Simulation summary

| Crystal | Symmetry | Case | Functional | Remark | Result |
|---|---|---|---|---|---|
| zinc monoxide (ZnO) | R3m | +4.5% [0001] uniaxial strain | PBEsol | - | energy difference ΔE with respect to the unstrained lattice 11.09 meV per atom; uniaxial normal stress (compression negative) 7.527 GPa |
| BaSr2CaSe4 | P2/m | -3% uniaxial strain along [100], other dimensions held | PBEsol | doubtful: two programs disagree under PBEsol | energy difference ΔE with respect to the unstrained lattice 7.106 meV per atom |
| monoclinic InSe | C2/m | +1.12% shear strain between [010] and [100] | optB88-vdW | - | energy difference ΔE with respect to the unstrained lattice 0.226 meV per atom; shear stress 0.231 GPa |
| AlAsPSc | R3m | ε_biax = -0.5% in the (11-20) plane | r²SCAN+D3(BJ)-ATM | - | energy difference ΔE with respect to the unstrained lattice 0.447 meV per atom; direction-averaged in-plane stress σip (positive for tension) -0.591 GPa |
| Ag2AlPd2 | I4/mmm | sheared by +1.5% between the [100] and [001] axes | PET-OMat-S (machine-learned potential) | - | energy difference ΔE with respect to the unstrained lattice 0.605 meV per atom; shear stress 0.809 GPa |
| Al4NP3 | Amm2 | ε_biax = +1.5% in the (001) plane | GFN1-xTB (tight binding) | - | energy difference ΔE with respect to the unstrained lattice 2.677 meV per atom; direction-averaged in-plane stress σip (positive for tension) 1.453 GPa |
| La2CrMoO8 | C2 | +1% uniaxial strain along [001] | HSE06 | doubtful | energy difference ΔE with respect to the unstrained lattice 0.241 meV per atom; uniaxial normal stress (compression negative) 0.702 GPa |
| GaIrMgTi | F-43m | -1% [111] uniaxial strain | PBEsol | - | energy difference ΔE with respect to the unstrained lattice 1.492 meV per atom; uniaxial normal stress (compression negative) -2.989 GPa |